First-principles data

With r²SCAN, we obtain for Ir and Te on each other's sites in PdIrTeO6 (P-31c) (charge: 0) a close anti-site pair energy of 0.75 eV.

Calculations on the (100) surface of TiGeTe6 (C2/m) (ending in 2 Te over 2 Te and Te, from the bulk band edges) with r2SCAN+rVV10 yield a CBM depth below vacuum of 4.53 eV.

With DD-RSH-CAM, we obtain for interstitial H in CsTa3O6(SeO3)2 (P-3m1) a transition level ε(1+/1-) measured from the VBM of 5.03 eV and a transition level ε(1+/1-) measured down from the CBM of 0.75 eV.

Calculations on tetragonal perovskite TiSnO3 (110) (P4mm) (terminated by half a plane of O, with TiSnO beneath) with r²SCAN yield an E_surf of 0.75 J/m2.

With r²SCAN, we obtain for tetragonal YMn2Ge2 (001) (I4/mmm) (Y-terminated, with Ge and 2 Mn beneath and, on the other side, Ge-terminated, with 2 Mn beneath) an average surface formation energy of 1.48 J/m2 and an average isotropic surface stress (positive = tensile) of -0.1 N/m.

With r2SCAN+rVV10, we obtain for the (110) surface of In5As3S3 (Pmm2) (ending in half a plane of In over S) a Δz of surface In (positive away from the slab center) of -0.71 Å.

Calculations on the point defect N_O in trigonal AgAsTeO6 (P-31c) with r2SCAN with HSE06 band edges yield a free-to-bound emission linewidth at 300 K (hole capture in charge state -1) of 0.32 eV.

With r²SCAN, we obtain for monoclinic CaMn2Bi2 (10-1) (P21/m) (Bi-terminated, with Mn beneath) an E_surf of 0.47 J/m2.

Calculations on the point defect V_Sr in ferroelectric SrBi2Ta2O9 with r2SCAN with HSE06 band edges (remark: further charges may be stable) yield a transition level ε(1-/2-) measured from the VBM of 0.92 eV and a transition level ε(1-/2-) measured down from the CBM of 2.83 eV.

Calculations on the point defect Lu_Tl in rhombohedral TlLuTe2 (R-3m) (growth conditions most conducive to defect formation) with r2SCAN+rVV10 with HSE06 band edges (remark: further charges may be stable) yield an energy of formation for net charge +2 with the electron chemical potential at the VBM of 0.98 eV, an energy of formation for net charge +1 with the electron chemical potential at the VBM of 1.88 eV and an energy of formation for net charge 0 with the electron chemical potential at the VBM of 2.83 eV.

Calculations on the point defect H_i in triclinic Sr2B5O9(OH)·H2O (P1) with DD-RSH-CAM yield a transition level ε(1+/1-) measured from the VBM of 6.03 eV and a transition level ε(1+/1-) measured down from the CBM of 3.51 eV.

Calculations on the point defect Mg_Hf in monoclinic HfO2 (growth conditions most conducive to defect formation) with r2SCAN with HSE06 band edges (remark: further charges may be stable) yield an energy of defect formation with the Fermi level at the gap centre of 0.05 eV.

Calculations on the point defect Si_Al in tetragonal ordered In0.5Al0.5Sb (I-42d) with r2SCAN+rVV10 with HSE06 band edges (remark: further charges may be stable) yield a transition level ε(1+/1-) measured from the VBM of 1.31 eV and a transition level ε(1+/1-) measured down from the CBM of 0.02 eV.

Calculations on rhombohedral InIrSe3 (2-1-16) (R-3) (Se-terminated, with Se and In2Ir2Se2 beneath, from the bulk band edges) with r2SCAN+rVV10 yield an IP of 5.36 eV.

With r²SCAN, we obtain for rhombohedral Ti3Ni4Zn (01-12) (R-3m) (Ni-terminated, with 2 Ti beneath and, on the other side, Ni-terminated, with TiZn beneath) an average surface formation energy of 2.17 J/m2 and an average isotropic surface stress (positive = tensile) of 2.2 N/m.

With r2SCAN with HSE06 band edges, we obtain for the point defect Li_Hg in tetragonal CuHg2AlS4 (I-4) (Wyckoff position 2c at (0, 0.5, 0.25), growth conditions giving the defect its lowest formation energy) an energy of formation for net charge 0 with the electron chemical potential at the VBM of 0.84 eV and an energy of formation for net charge -1 with the electron chemical potential at the VBM of 0.89 eV.

With r2SCAN+rVV10, we obtain for tetragonal LiClO2 (P42/ncm) an area-normalized exfoliation energy of 18.2 meV Å⁻², an exfoliation energy E_exf of 51 meV atom⁻¹, an ionisation energy of the monolayer of 5.49 eV, an electron affinity (EA) of a single layer of 1.55 eV and a single-layer thickness (outermost atoms, center to center) of 3.78 Å.

Calculations on orthorhombic Ag2GeS3 (010) (Cmc21) (Ag2S-terminated, with Ge beneath, from the bulk band edges) with HSE yield an IP of 6.22 eV.

Calculations on orthorhombic TaPd2 (001) (Immm) (Pd-terminated, with Ta beneath) with r²SCAN yield a mean tensile surface stress (τ11 + τ22)/2 of 2.7 N/m.

With r2SCAN+rVV10, we obtain for a random alloy of SnSe0.1Te0.9 (Pnma) a cell volume per atom of 31.8 A^3/atom.

Calculations on orthorhombic CuAl (100) (Pmma) (CuAl-terminated, with CuAl beneath) with r²SCAN yield a Δz of surface Cu (positive away from the slab center) of -0.04 Å and a Δz of surface Al (positive away from the slab center) of 0.05 Å.

Calculations on interstitial V in scheelite-type ScVO4 (I41/a) with r2SCAN with HSE06 band edges (remark: further charges may be stable) yield a transition level ε(5+/3+) measured from the VBM of 1.75 eV, a transition level ε(5+/3+) measured down from the CBM of 2.23 eV, a transition level ε(3+/2+) measured from the VBM of 2.24 eV, a transition level ε(3+/2+) measured down from the CBM of 1.73 eV, a transition level ε(2+/1+) measured from the VBM of 2.62 eV and a transition level ε(2+/1+) measured down from the CBM of 1.36 eV.

Calculations on tetragonal BaNi2P4 (110) (terminated by half a plane of Ba, with 2 P beneath) with r²SCAN yield a Δz of surface Ba (positive away from the slab center) of -0.37 Å.

Calculations on interstitial Co in ZrO2 (Pca21) with r2SCAN with HSE06 band edges (remark: further charges may be stable) yield a 300 K emission peak width (FWHM) for capture of a CBM electron by the +2 charge state of 0.70 eV.